Simulation summary

Task: estimate the r²SCAN+rVV10 result for monoclinic (P21/c) Hf0.5Zr0.5O2 with Sc on 6.25% of the cation sites and compensating vacancies on 1.56% of the O sites (clamped to the polar phase's (001) plane at +3% biaxial strain, in its own lowest orientation, one quasi-random Hf15Zr15Sc2O63 cell).
Answer: mean Bader charge of Sc 2.12 e, mean Bader charge of Hf 2.72 e, mean Bader charge of Zr 2.68 e and mean Bader charge of O -1.35 e

Q: What does HSE06 on r²SCAN geometries give for an O atom (neighbours Ga at 1.79 Å (which has 4 O), Ga at 1.91 Å (5 O), Ga at 2.19 Å (4 O); 2.47 Å from the defect) at an O vacancy holding one H (charge -1; as H on metal; the missing O was bonded to 3 Ga; nearest metals Ga at 1.7 Å, Ga at 1.9 Å, Ga at 2.2 Å, Ga at 2.7 Å and Ga at 3.2 Å) in amorphous Ga2O3 (remark: such values missed their lab check; a learned potential made the glass; metals trap two of the electrons, and in HSE06 such forms are almost never as stable as charge +1)?
A: The quadrupole coupling C_Q of ¹⁷O is 5.55 MHz and the field-gradient asymmetry η is 0.70.

Q: What does DD-r²SCAN give for Se on Si's site next to a vacancy of Si in diamond cubic Si (Fd-3m) (net spin 2 μB at charge 0 and 1 μB at charge -1) (remark: the spin is unsure)?
A: The transition level above valence band (0/-1) is 1.06 eV and the transition level below conduction band (0/-1) is 0.09 eV.

Task: estimate the r²SCAN with a full core hole result for an O atom (neighbours Ga at 2.05 Å (which has 5 O), Zn at 2.05 Å (4 O), In at 2.11 Å (5 O), In at 2.12 Å (5 O)) in non-crystalline In–Ga–Zn oxide with [In]:[Ga]:[Zn] = 3:1:1 (pristine, quenched model 3, 1 eV broadening, energies calibrated against the measured ZnO peak) (remark: such values missed their lab check; a learned potential made the glass).
Answer: onset of the O K-edge absorption (where the cross-section reaches 0.25 Mb) 532.07 eV, centroid of the O K-edge absorption (over 528 to 548 eV) 538.43 eV, peak energy of the O K-edge absorption (1st of 3 peaks) 534.5 eV, peak energy of the O K-edge absorption (2nd of 3 peaks) 538.6 eV and peak energy of the O K-edge absorption (3rd of 3 peaks) 544.7 eV

Task: estimate the RPBE//rev-vdW-DF2 result for an adsorption layer of SiH on the (210) facet of HfSi (silicon termination, cell edges b < c < a) (A = 1.07 nm²) (remark: not checked against measurements; lies above a mixture of thinner and denser layers in rev-vdW-DF2).
Answer: mean formation energy per adsorbate (5.6 per nm², against SiH4(g) and H2(g)) -0.08 eV

Q: What does optB88-vdW//r²SCAN+rVV10 give for RuO4 adsorbed on a full inhibitor layer of 1,2,4-triazole (bound by triazole + OH* → C2H2N3* + H2O; 3.4 per nm²), less one molecule per cell, on amorphous SiO2 with 4.1 OH/nm² (supercell area of 1.45 nm²) (remark: not checked against measurements; one patch of a glass that a learned potential made; the slab has a lower form)?
A: The molecular adsorption energy (negative if bound) is -0.57 eV.

Q: What does RPBE give for Fe on Al's site in RuAl (Pm-3m) (remark: not checked against measurements)?
A: The formation energy relative to that of Fe's most stable site (extreme Ru-rich limit, where a native defect costs no energy) is 0.00 eV, the formation energy relative to that of Fe's most stable site (extreme Al-rich limit, where a native defect costs no energy) is 0.82 eV and the formation energy relative to that of Fe's most stable site (chemical potentials midway between their two extremes) is 0.00 eV.

Task: estimate the r²SCAN+rVV10 result for an isolated slab with 8 metal-atom layers built from bulk ferroelectric Pca21 HfO2 in the (001) orientation (c-axis polarization, per 26 Å² cell: 1 extra F⁻ on the positive side, 1 F in place of O on the negative side) (remark: not checked against measurements).
Answer: surface energy (mean of both faces, relative to the crystal and free HF and H2O at 0 K) 1.38 J/m², energy relative to the bulk monoclinic (P21/c) phase and free HF and H2O at 0 K 326.5 meV per cation, energy of the crystal that it was cut from relative to the bulk monoclinic (P21/c) phase 44.8 meV per cation and vacuum level at the polarization's positive face minus that at its negative face -0.79 eV

Task: estimate the PBE0-D3(BJ)//ωB97X-D3(BJ) result for gaseous NbF⁺ (quartet, cation of: niobium monofluoride) (remark: the doublet is spin-contaminated, so the true gap may differ much).
Answer: electronic energy of the doublet relative to the quartet 0.60 eV

Task: estimate the ωB97M-V result for the gas-phase reaction TeI2 + NH3 → TeI(NH2) + HI (remark: not checked against measurements; the saddle lies below the separated products; the barrier from the reactants' complex may be much higher).
Answer: activation enthalpy at 298 K (one step, from separated reactants) 72.4 kJ/mol, Gibbs energy of activation at 298 K and 1 bar (one step, from separated reactants) 117 kJ/mol, Gibbs energy of activation at 500 K and 1 bar (one step, from separated reactants) 149 kJ/mol, Gibbs energy of activation at 700 K and 1 bar (one step, from separated reactants) 181 kJ/mol and activation entropy at 298 K and 1 bar (one step, from separated reactants) -150 J/(mol K)

Q: What does HSE06 on r²SCAN geometries give for an O atom (bonded to 2 In and 2 Zn at 2.00 to 2.21 Å) in non-crystalline In–Ga–Zn oxide with [In]:[Ga]:[Zn] = 4:2:3 (sample 1, generated by quenching, no defect introduced) (remark: such values missed their lab check; a learned potential made the glass)?
A: The quadrupole coupling C_Q of ¹⁷O is 2.96 MHz.

Task: estimate the rev-vdW-DF2 on r²SCAN+rVV10 geometries result for the reaction Si-CH3 + HF → Si-F + CH4 of one molecule with one Si-CH3 bond in hydrogenated amorphous silicon carbonitride (SiCN:H) with 39% H (modelled as Si36N22C28H54) (mean over 3 typical bonds) (remark: the same calculation in r2SCAN+rVV10 missed its lab check on reaction energies; the glass is a bond-switching model).
Answer: reaction energy (from the free gas and the empty glass, with the by-product removed to the gas, negative if favourable) -1.54 eV